First-principles data

An inhibitor layer of hexamethyldisilazane (bound by SiMe3(NHSiMe3) → Si2C6H18N* + ½ H2) on bare tungsten(110) (supercell area 1.48 nm², surface density 0.7 molecules per nm²) was studied in r²SCAN+rVV10, where its mean d_C-W at the adsorbate-surface interface equals 2.35 angstrom, its mean d_N-W at the adsorbate-surface interface equals 2.38 angstrom, its mean charge of a molecule's largest adsorbed fragment from Bader analysis equals -0.63 e and its change in surface dipole moment per simulation cell from the uninhibited surface (positive when its positive end faces outward) equals 1.00 e Å.